DFT results

Calculations on aqueous-phase [Mg(H3SiO4)(H2O)5]+ (octahedral, singlet, ligand bound by 1 O, protonated at O ×3; ligand, in any protonation state: silicate) with B3LYP-D4/C-PCM with 12 explicit outer waters yield a mean bond length from Mg to the ligand's O of 2.010 Å, a mean bond length from Mg to water of 2.130 Å, a number of hydrogen bonds donated to the outer waters of 11 and a number of hydrogen bonds accepted from the outer waters of 5.
Calculations on aqueous [Mg(NO3)(H2O)5]⁺ (octahedral, singlet, ligand bound by 1 O; ligand, in any protonation state: nitrate) with B3LYP-D4/C-PCM with 12 explicit outer waters yield a mean bond length from Mg to the ligand's O of 2.171 Å, a mean bond length from Mg to water of 2.092 Å, a number of hydrogen bonds donated to the outer waters of 9 and a number of hydrogen bonds accepted from the outer waters of 5.